Simulation summary

formula  symmetry  functional  remark  result
Pd3Te2  P21/m  hybrid DFT (HSE06)  -  calculated Eg 0.00 eV
tetragonal Co-Rh compound Co4Rh5  I4/mmm  DFT (r2SCAN)  -  magnetisation μ0M 1.25 T; spin polarization at EF -49 %
orthorhombic molybdenum iron arsenide (MoFeAs)  Pnma  DFT (r2SCAN)  metallic, and in good metals electrons carry most of the heat  Pugh's ductility index (B/G) 2.06; vl 5.60 km/s; shear sound velocity 3.04 km/s; average elastic wave velocity vm 3.39 km/s; Debye temperature (ΘD) 423 K; κL,min 1.1 W/mK
orthorhombic yttrium fluoride (YF3)  Cmcm  DFT (r2SCAN)  -  average Bader volume of Y 11.6 Å3; average Bader volume of F 12.1 Å3
orthorhombic Ba-Pd-In compound BaPdIn2  Cmcm  DFT (r2SCAN)  -  nearest-neighbour Pd–In distance 2.78 Å; nearest-neighbour Ba–Pd distance 3.23 Å
triclinic C6H15BaO13P3  P-1  r²SCAN+rVV10  -  CBM effective mass 4.90 mₑ
tetragonal yttrium tin carbide (Y4Sn2C)  I4/mmm  DFT (r2SCAN)  -  bulk modulus 72 GPa
tetragonal Pd-Zn compound PdZn3  I4/mmm  DFT (r2SCAN)  -  optical reflectivity R at 450 nm 55 %; optical reflectivity R at 550 nm 59 %; optical reflectivity R at 633 nm 62 %; optical reflectivity R at 650 nm 64 %